## Ni (No. 225), step running along the [010] direction on the (100) facet, vicinal model: unreconstructed (301), single-height steps, terrace width = 5.2 Å
PBEsol results
remark: the same calculation in r2SCAN+rVV10 missed its lab check
energy to form one repeat length of step edge: 402 meV
step line energy: 116.2 meV/Å